Calculated properties

Crystal, Symmetry, Functional, Remark, Result, expt.
monoclinic NaCo2PtGeO8, No. 12, r2SCAN meta-GGA, the magnetic order is undecided, maximum local magnetic moment 0.35 Bohr magnetons; saturation magnetization 0.07 T; modulus of the electron spin polarization P(EF) 100 %; magnetic energy difference ΔE = E_other − EFM (lowest-energy other order) 0.0 meV per magnetic atom, -
trigonal Zr4Tl2C2N, No. 164, r2SCAN meta-GGA, the magnetic order is undecided, maximum local magnetic moment 0.07 Bohr magnetons; saturation magnetization 0.04 T; modulus of the electron spin polarization P(EF) 25 %, -
Ba3FeW2O12, C2/c, r²SCAN+U, -, maximum local magnetic moment 1.43 Bohr magnetons; saturation magnetization 0.00 T; magnetic energy difference ΔE = E_other − EFM (lowest-energy other order) -1 meV per magnetic atom, -
triclinic CuMg8Mn7O24, No. 2, r²SCAN+U, -, maximum local magnetic moment 2.65 Bohr magnetons; saturation magnetization 0.45 T; modulus of the electron spin polarization P(EF) 100 %; magnetic energy difference ΔE = E_other − EFM (lowest-energy other order) -30 meV per magnetic atom, -
tetragonal TiNbRh2, No. 139, r2SCAN meta-GGA, the magnetic order is undecided, maximum local magnetic moment 0.29 Bohr magnetons; saturation magnetization 0.00 T; modulus of the electron spin polarization P(EF) 0.00 %; magnetic energy difference ΔE = E_other − EFM (lowest-energy other order) -1 meV per magnetic atom, -
TlCrGeSeS3, R-3, r2SCAN meta-GGA, -, maximum local magnetic moment 2.67 Bohr magnetons; saturation magnetization 0.00 T; magnetic energy difference ΔE = E_other − EFM (lowest-energy other order) -13 meV per magnetic atom, -
rhombohedral TlV4S8, No. 160, r2SCAN meta-GGA, the magnetic order is undecided, maximum local magnetic moment 1.25 Bohr magnetons; saturation magnetization 0.00 T; magnetic energy difference ΔE = E_other − EFM (lowest-energy other order) 0.0 meV per magnetic atom, -
cubic MgTaCoOs, No. 216, r2SCAN meta-GGA, -, maximum local magnetic moment 1.02 Bohr magnetons; saturation magnetization 0.00 T; modulus of the electron spin polarization P(EF) 0.00 %; magnetic energy difference ΔE = E_other − EFM (lowest-energy other order) -27 meV per magnetic atom, -
hexagonal Pd3Ag, No. 194, r2SCAN meta-GGA, the magnetic order is undecided, maximum local magnetic moment 0.23 Bohr magnetons; saturation magnetization 0.12 T; modulus of the electron spin polarization P(EF) 15 %; magnetic energy difference ΔE = E_other − EFM (lowest-energy other order) 1.1 meV per magnetic atom, -
E-type Gd2Si2O7, No. 62, r²SCAN+rVV10, the magnetic order is undecided, maximum local magnetic moment 6.85 Bohr magnetons; saturation magnetization 0.00 T; magnetic energy difference ΔE = E_other − EFM (lowest-energy other order) -1 meV per magnetic atom, -
tetragonal Mn2Sb, P4/nmm, r2SCAN meta-GGA, the magnetic order is undecided, maximum local magnetic moment 4.24 Bohr magnetons; saturation magnetization 0.18 T; modulus of the electron spin polarization P(EF) 52 %; magnetic energy difference ΔE = E_other − EFM (lowest-energy other order) -70 meV per magnetic atom, "ordered moment 2.1 μB (Cu2Sb type, for Mn, Mn1 site, antiparallel to Mn2), saturation magnetisation 0.29 T (tetragonal Fe2As type, 298 K)"
tetragonal Sc3Sb2, No. 129, r2SCAN meta-GGA, the magnetic order is undecided, maximum local magnetic moment 0.37 Bohr magnetons; saturation magnetization 0.05 T; modulus of the electron spin polarization P(EF) 28 %; magnetic energy difference ΔE = E_other − EFM (lowest-energy other order) 0.0 meV per magnetic atom, -
cubic Fe7Sn, No. 229, r2SCAN meta-GGA, -, maximum local magnetic moment 2.85 Bohr magnetons; saturation magnetization 2.08 T; modulus of the electron spin polarization P(EF) 20 %; magnetic energy difference ΔE = E_other − EFM (lowest-energy other order) 155 meV per magnetic atom, -
Zr24IrO47, P1, r2SCAN meta-GGA, -, maximum local magnetic moment 0.36 Bohr magnetons; saturation magnetization 0.01 T; magnetic energy difference ΔE = E_other − EFM (lowest-energy other order) 8 meV per magnetic atom, -
rhombohedral VCo3Si4, No. 146, r2SCAN meta-GGA, -, maximum local magnetic moment 1.10 Bohr magnetons; saturation magnetization 0.00 T; modulus of the electron spin polarization P(EF) 0.00 %; magnetic energy difference ΔE = E_other − EFM (lowest-energy other order) -7 meV per magnetic atom, -
orthorhombic NbMnCo2, No. 44, r2SCAN meta-GGA, -, maximum local magnetic moment 3.31 Bohr magnetons; saturation magnetization 1.27 T; modulus of the electron spin polarization P(EF) 8 %; magnetic energy difference ΔE = E_other − EFM (lowest-energy other order) 67 meV per magnetic atom, -
rhombohedral La2CuAlO6, No. 148, r2SCAN meta-GGA, -, maximum local magnetic moment 1.03 Bohr magnetons; saturation magnetization 0.00 T; magnetic energy difference ΔE = E_other − EFM (lowest-energy other order) -18 meV per magnetic atom, -
cubic Cu2ZnO4, No. 227, r2SCAN meta-GGA, -, maximum local magnetic moment 1.03 Bohr magnetons; saturation magnetization 0.66 T; magnetic energy difference ΔE = E_other − EFM (lowest-energy other order) 4 meV per magnetic atom, -
rhombohedral Gd6CrO12, No. 148, r2SCAN meta-GGA, the magnetic order is undecided, maximum local magnetic moment 6.82 Bohr magnetons; saturation magnetization 0.00 T; magnetic energy difference ΔE = E_other − EFM (lowest-energy other order) -3 meV per magnetic atom, -
monoclinic TiNbO4, No. 4, r2SCAN meta-GGA, -, maximum local magnetic moment 0.34 Bohr magnetons; saturation magnetization 0.19 T; modulus of the electron spin polarization P(EF) 100 %; magnetic energy difference ΔE = E_other − EFM (lowest-energy other order) 8 meV per magnetic atom, -
triclinic NiPt3, No. 2, r2SCAN meta-GGA, -, maximum local magnetic moment 1.21 Bohr magnetons; saturation magnetization 0.00 T; modulus of the electron spin polarization P(EF) 0.00 %; magnetic energy difference ΔE = E_other − EFM (lowest-energy other order) -26 meV per magnetic atom, -
cubic V2MoO7, No. 198, r²SCAN+U, -, maximum local magnetic moment 1.39 Bohr magnetons; saturation magnetization 0.14 T; magnetic energy difference ΔE = E_other − EFM (lowest-energy other order) 7 meV per magnetic atom, -
rhombohedral Ca4Fe14O25, No. 155, r²SCAN+U, -, maximum local magnetic moment 3.97 Bohr magnetons; saturation magnetization 0.47 T; magnetic energy difference ΔE = E_other − EFM (lowest-energy other order) -169 meV per magnetic atom, -
triclinic LiNb4O8, No. 2, r2SCAN meta-GGA, the magnetic order is undecided, maximum local magnetic moment 0.15 Bohr magnetons; saturation magnetization 0.07 T; modulus of the electron spin polarization P(EF) 34 %, -